Calculated properties

With r2SCAN, we obtain for tetragonal ordered Hf0.25Ti0.25Zr0.5TaGe [P4mm, tetragonal] a mean atomic volume of 18.2 Å³ per atom.